crystal & case & method & remark & molecular E$_{ads}$, negative for exothermic adsorption [eV] \\
\hline
amorphous SiO2 with 4.1 OH per nm² & HfCl4 adsorbed on a full inhibitor layer of octylphosphonic acid (bound by OctPO3H2 + OH* → PC8H18O3* + H2O; 4.1 per nm²), 1.45 nm² cell & HSE06-D3(BJ)//r2SCAN+rVV10 & not checked against measurements; one patch of a glass that a learned potential made; the slab has a lower form & -0.58 \\
pristine TiN(100) & dicarbonyl(cyclopentadienyl)(ethyl)ruthenium adsorbed on a full inhibitor layer of bis(dimethylamino)dimethylsilane (bound by SiMe2(NMe2)2 → SiC4H12N* + C2H6N*; 1.1 per nm²), 1.78 nm² cell & r2SCAN+rVV10 & not checked against measurements; its electronic state is in doubt & -0.84 \\
bare W(110) slab & tris(tert-butoxy)(hydroxy)silane adsorbed on a full inhibitor layer of butanethiol (bound by BuSH → C4H9S* + ½ H2; 6.1 per nm²), 1.48 nm² cell & optB88-vdW//r2SCAN+rVV10 & not checked against measurements & -0.88 \\
amorphous HfO$_2$ surface with an OH density of 6.7 nm⁻² & H2O adsorbed on a full inhibitor layer of trimethoxy(phenyl)silane (bound by SiPh(OMe)3 + H* → SiC8H11O2* + CH4O; 2.5 per nm²), 1.19 nm² cell & ωB97M-V//r2SCAN+rVV10 & r2SCAN+rVV10 missed its lab check on layers' densities and losses; one patch of a glass that a learned potential made & -0.82 \\
bare Cu(111) slab & (2,4-dimethylpentadienyl)(ethylcyclopentadienyl)ruthenium adsorbed on a full inhibitor layer of acetic acid (bound by AcOH → C2H3O2* + ½ H2; 6.7 per nm²), less one molecule per cell,, 1.48 nm² cell & r2SCAN+rVV10 & not checked against measurements & -0.76 \\